Calculated properties

Re3FeIr2 in P-6m2 was studied in DFT (r2SCAN), where its net moment equals 0.00 μB per atom.
GaNbTe₃ in P3̄, No. 147 was studied in r2SCAN+rVV10, where its net moment equals 0.00 μB per atom.
Within DFT (r2SCAN), FeCoGa in P3̄m1, No. 164 is found to have a net moment of 1.31 μB per atom.
Ge2ON2 in Pmma was studied in DFT (r2SCAN), where its net moment equals 0.00 μB per atom.